First-principles data

an adlayer of NH on Mo/Si-terminated tetragonal MoSi2(110), 1.25 nm² cell by RPBE//rev-vdW-DF2 (remark: not checked against measurements; the surface itself rearranges) -> adlayer formation energy per adsorbate at 11.2/nm², with gaseous NH3 and H2 as reference states 0.45 eV
dissociative (e,2e) reaction of gas-phase NbO2Br leading to neutral NbO2 and the Br⁺ ion by ωB97M-V//ωB97X-D3(BJ) (remark: not checked against measurements) -> thermodynamic threshold (T = 0 K) 15.79 eV